Computed values

crystal  method  remark  activation enthalpy at 298 K (one step) [kJ/mol]  activation entropy at 298 K and 1 bar (one step) [J/(mol K)]
the gas-phase reaction ZnH2 → Zn + H2  PBE0-D3(BJ)  not checked against measurements  312.2  21